Computed values

Calculations on W_i in monoclinic HfO2 in P2_1/c, monoclinic (charge +3, spin 1/2, about C1 symmetry, nucleus: W with 7 O at 2.03 to 2.28 Å and 1 Hf at 2.52 Å, part of the defect and with the most spin) with PBEsol on HSE06 geometries yield a net spin within the atom's Voronoi cell of 0.541 electrons.
With r2SCAN on HSE06 geometries, we obtain for the (O_C + V_C) complex in 4H-CSi in P6_3mc, hexagonal (4H polytype, charge -1, spin 1/2, on the hexagonal site of C and the quasi-cubic site of C, about Cs symmetry, nucleus: Si with 4 C at 1.88 to 1.92 Å, 4.15 Å from the atom with the most spin) a net spin within the atom's Voronoi cell of 0.006 electrons.
With HSE06, we obtain for the (Sn_Si + V_Si) complex in diamond cubic Si in Fd-3m, cubic (charge +1, spin 1/2, about C2h symmetry, nucleus: Si with 3 Si at 2.35 to 2.39 Å and 1 Sn at 2.87 Å, with the most spin, mean of 2 alike) (remark: sensitive to the k-mesh) a net spin within the atom's Voronoi cell of 0.199 electrons, a site-projected net spin of s character (PAW sphere) of 0.018 electrons and a l = 1 component of the spin population in the atom's PAW sphere of 0.073 electrons.
With HSE06, we obtain for Mn_Si in beta-N4Si3 (charge +1, spin 1, about Cs symmetry, nucleus: Mn with 4 N at 1.74 to 1.78 Å, part of the defect and with the most spin) a net spin within the atom's Voronoi cell of 2.029 electrons, a site-projected net spin of s character (PAW sphere) of 0.012 electrons, a l = 1 component of the spin population in the atom's PAW sphere of 0.008 electrons and a d contribution to the site's PAW-sphere spin magnetisation of 1.987 electrons.